Computed values

Task: estimate the ωB97M-V//ωB97X-D3(BJ) result for the gas-phase oxidative addition of Cl2 to Pt(CH3)2(CO) to form Pt(CH3)2Cl2(CO) (remark: this method missed its lab check on transition metals' reaction enthalpies).
Answer: reaction enthalpy ΔHr (298 K) -223.7 kJ mol⁻¹, ΔG of reaction at 100 °C and 1 bar -166.4 kJ mol⁻¹, ΔG of reaction at 200 °C and 1 bar -151.0 kJ mol⁻¹, ΔG of reaction at 300 °C and 1 bar -135.7 kJ mol⁻¹ and ΔG of reaction at 400 °C and 1 bar -120.6 kJ mol⁻¹

Q: What does HSE06 give for an yttrium–aluminum defect pair (Y_Zr–Al_Zr) in monoclinic zirconia in P2_1/c (charge -1, spin 1/2, about C1 symmetry, nucleus: Zr with 7 O at 2.05 to 2.28 Å, 6.76 Å from the atom with the most spin) (remark: this charge is never the stable one; the isotropic part lacks core polarization)?
A: The ⁹¹Zr anisotropic hyperfine coupling constant b (A∥ = a + 2b) is -0.23 MHz.

Task: estimate the r²SCAN+rVV10 result for a single Zr adatom on W(100) (remark: the slab's magnetism may be an artefact).
Answer: d_min(adatom–W) at the lowest-energy adsorption site 2.74 Å, had at the global-minimum site (zero at the clean surface's outermost atom) 1.62 Å, Bader charge at the preferred adsorption site 0.74 e and unsigned Hirshfeld spin moment of the adatom in its ground-state adsorption site 0.00 Bohr magnetons

Q: What does rev-vdW-DF2 give for Si/Ti-terminated Ti5Si3(0001) with adsorbed CH2N (remark: the program warned about an electronic state)?
A: The d_min(C–Ti), adsorbate C to surface Ti is 2.22 Å, the d_min(N–Ti), adsorbate N to surface Ti is 1.99 Å, the r(C–H) within the adsorbate is 1.10 Å and the r(C–N) within the adsorbate is 1.39 Å.

Q: What does ωB97M-V/SMD//B3LYP-D4 give for the splitting of the silicon model compound Si(SiH3)(OH)2-SiH3 at the Si-Si bond by the F⁻ anion in water (4 further explicit waters, etchant at 1 mol/L, associative path) (remark: this method missed its lab check)?
A: The Eel(product complex) − Eel(separated reactants) is -149.3 kJ mol⁻¹.

Q: What does ωB97M-V/SMD//B3LYP-D4 with no outer waters give for aqueous-phase [PdBr(H2O)3]+ (square planar, singlet)?
A: The Pd–Br Wiberg bond index is 0.62, the lowest Pd–H2O bond order (Wiberg) is 0.23 and the largest Wiberg index between palladium and any aqua ligand is 0.32.

Task: estimate the r²SCAN result for aluminum diffusion via vacancies in ruthenium monosilicide (RuSi) in Pm-3m (on Si's site, paired with a vacancy of Si).
Answer: q_Bader(Al) at the transition state 2.01 e, μ(Al) at the transition state 0 Bohr magnetons, relaxation volume at the saddle point 1.1 Å³ and shortest Al–Ru separation in the transition-state geometry 2.28 Å

Task: estimate the r²SCAN+rVV10 result for a free-standing (111) film of 10 cation layers cut from polar orthorhombic (Pca21) HfO2 (polar axis c, bare) (remark: not checked against measurements).
Answer: average cation Bader charge in cation layer 1 (counted from the positive polar surface) 2.63 e, average cation Bader charge in cation layer 2 (counted from the positive polar surface) 2.66 e, average cation Bader charge in cation layer 3 (counted from the positive polar surface) 2.66 e, average cation Bader charge in cation layer 4 (counted from the positive polar surface) 2.66 e, average cation Bader charge in cation layer 5 (counted from the positive polar surface) 2.66 e and average cation Bader charge in cation layer 6 (counted from the positive polar surface) 2.66 e

Task: estimate the r²SCAN result for a recoiling O atom in IGZO (InGaZnO4) (layered, Ga/Zn-ordered structure, axes b < a < c, bonded to 3 In and 1 Zn, 182-atom cell at 0 K, kicked about 3° off [010], 43° from pointing at a bonded neighbour, on a line that passes 0.2 Å from the O atom 3.3 Å ahead, one trajectory after a recoil of 14.3 eV) (remark: not checked against measurements; may depend on the k-points and the cell's size).
Answer: E_stored (relaxed defect configuration) 6.12 eV

Task: estimate the HSE06 result for interstitial O near the interface of amorphous HfO2 on amorphous InGaZnO4 (4.5 Å into the amorphous InGaZnO4 from interface 2, bonded to 2 O at charge +2, bonded to 1 In + 2 Zn at charge -2) (remark: one site in one model).
Answer: total spin moment in charge state +2 0.00 Bohr magnetons, minimum bond length at the O atom (O–O bond), charge state +2 1.401 Å and Q(O) from IAO analysis, charge state +2 -0.01 e

Q: What does r²SCAN+rVV10 give for the reaction SiH3* → SiH2* + H* (decomposition of an adsorbed fragment; the group's H moves to a surface Al atom that is two bonds from its site, and its Si atom bonds to a surface As atom that is three or more bonds from its site) at two bonded surface atoms (Al-SiH3 and As-H) on otherwise bare AlAs(110) surface (1.36 nm² cell)?
A: The outward dipole moment of the cell at the transition state relative to the unreacted surface is 0.18 e Å and the Δμz (outward), adsorbed-product state minus pre-step surface is 0.16 e Å.

Q: What does optB88-vdW on rev-vdW-DF2 geometries give for an ordered monolayer of the carboxylic acid C7H6O2 (R-COOH → RCOO* + H*, R = phenyl, H* on a surface anion) on adsorbate-free wurtzite-structure ZnO(10-10) (2.98 molecules per nm², 1 per cell) (remark: not checked against measurements)?
A: The monolayer formation energy per molecule from the uncoated substrate and the vapor (negative values favorable) is -2.90 eV.

Q: What does PBEsol ΔSCF on r²SCAN+rVV10 geometries give for an N atom (in C8H25HfN4; bonded to 2 C and Hf; one of 3 alike) of reacted Hf(NMe2)4 (split into C6H18HfN3 (on O) and C2H7N (with H from the slab, with no bond to the surface)) on AlN(10-10) slab with each top Al terminated by a single OH and each top N by a single H (coverage 1.08 per nm²) (remark: its lab check passed, but had no case like this; the surface is metastable, as it has a lower form; other products may be lower)?
A: The BE(N 1s) relative to E_vac of the surface prior to adsorption (single-line experimental calibration) is 401.80 eV and the XPS chemical shift of N 1s from the substrate component is -0.07 eV.

Task: estimate the r²SCAN result for an In atom (bonded to 6 O; 3.30 Å from the defect) at an O vacancy holding one H (charge +1; as H on metal; the missing O was bonded to 4 In; nearest metals In at 2.3 Å, In at 2.4 Å, In at 2.5 Å, In at 2.5 Å and In at 3.0 Å) in amorphous In2O3 (remark: such values missed their lab check, which had only other elements; a learned potential made the glass).
Answer: indium-115 quadrupolar coupling C_Q -313 MHz and quadrupolar asymmetry parameter ηQ 0.28

Q: What does r²SCAN give for an In atom (bonded to 5 O; to 4 O without the defect; 3.64 Å from the defect) at an O vacancy holding one H (charge +1; as H on metal; the missing O was bonded to 4 In; nearest metals In at 2.0 Å, In at 2.0 Å, In at 2.3 Å, In at 3.6 Å and In at 3.6 Å) in non-crystalline In–Ga–Zn oxide with [In]:[Ga]:[Zn] = 5:1:3 (remark: such values missed their lab check, which had only other elements; a learned potential made the glass)?
A: The indium-115 quadrupolar coupling C_Q is 222 MHz and the quadrupolar asymmetry parameter ηQ is 0.87.

Q: What does HSE06 give for Cl migration by the interstitial mechanism in zinc-blende InP in F-43m (path: the lowest for long-range travel, charge -1) (remark: the same calculation in r2SCAN missed its lab check)?
A: The ΔP_min, lowest principal value of the transition-state elastic dipole tensor less the orientational average of the ground-state one (P > 0 for expansion) is -2.6 eV, the middle eigenvalue of ΔP = P_saddle − ⟨P_ground state⟩, with ⟨ ⟩ the average over orientations (positive for lattice expansion) is -0.7 eV and the ΔP_max, largest principal elastic dipole of the transition state after subtracting the orientation-averaged ground-state dipole (positive for dilatation of the crystal) is 7.4 eV.